Calculations on an O atom (bonded to 2 In, 1 Ga and 1 Zn; to 1 In, 1 Ga and 1 Zn without the defect; 3.32 Å from the defect) at an O vacancy holding one H (charge -1; as H on metal; the missing O was bonded to 2 In and 1 Zn; nearest metals Zn at 1.4 Å, Ga at 1.5 Å, In at 2.4 Å, Zn at 2.9 Å and Zn at 3.5 Å) in amorphous InGaZnO4 (cooled at 3 K/ps) with r²SCAN (remark: not checked against measurements; a learned potential made the glass; metals trap two of the electrons, and in HSE06 such forms are almost never as stable as charge +1; without the cell's charged background, about 0.2 eV higher per unit of positive charge; with the core hole its sign may differ) yield an initial-state O 1s binding-energy shift (relative to its element's mean in the defect-free film) of 0.41 eV and an initial-state O 1s binding-energy shift (relative to the same atom without the defect) of 0.00 eV.